Computed values

At the DFT-r2SCAN level, orthorhombic LiSrBi (space group Pnma) shows a heat of formation of -1.0 eV atom⁻¹.
According to r²SCAN+D4, rhombohedral germanium arsenide (space group R3m) has a heat of formation of 0.1 eV atom⁻¹.
At the DFT-r2SCAN level, monoclinic Tl₆ThI₁₀ (space group C2/m) shows a heat of formation of -0.9 eV atom⁻¹.
At the r²SCAN+rVV10 level, trigonal Be₂HfS₄ (space group P3̄m1) shows a heat of formation of -1.4 eV atom⁻¹.
According to DFT-r2SCAN, LiBaSb (space group P-6m2) has a heat of formation of -1.1 eV atom⁻¹.
At the DFT-r2SCAN level, Ge3Si7O20 (space group I-4) shows a heat of formation of -2.6 eV atom⁻¹.
According to rev-vdW-DF2, orthorhombic gallium oxychloride (space group Pnnm) has a heat of formation of -1.6 eV atom⁻¹.
According to DFT-HSE06, rhombohedral PbPtF₆ (space group R3̄m) has a heat of formation of -1.9 eV atom⁻¹.
According to DFT-HSE06, tetragonal Mn₂OI₂ (space group I4/mmm) has a heat of formation of -1.2 eV atom⁻¹.
At the DFT-r2SCAN level, rhombohedral Ti₅Mo₂C₃N₄ (space group R3̄m) shows a heat of formation of -1.3 eV atom⁻¹.
According to DFT-r2SCAN, tetragonal La₂Ni₃As₄ (space group P4̄m2) has a heat of formation of -1.0 eV atom⁻¹.
According to DFT-r2SCAN, PuMn2Ge2 (space group I4/mmm) has a heat of formation of -0.5 eV atom⁻¹.
Experimentally, ZrCl3 (phase not stated) has a formation enthalpy of -179 kcal/mol (single crystal, 298.15 K). According to r²SCAN+D4, triclinic zirconium trichloride (space group P1̄) has a heat of formation of -2.1 eV atom⁻¹.
At the DFT-r2SCAN level, RbNa2P (space group Fm-3m) shows a heat of formation of -0.4 eV atom⁻¹.
When CaFe2O4 (Pnma) is measured, the formation enthalpy is -363.37 kcal/mol, or -2.251 eV/atom (298 K). At the r²SCAN+U level, tetragonal calcium ferrite (space group I4̄) shows a heat of formation of -2.1 eV atom⁻¹.
At the DFT-r2SCAN level, MgCd2ZnS4 (space group I-4) shows a heat of formation of -1.1 eV atom⁻¹.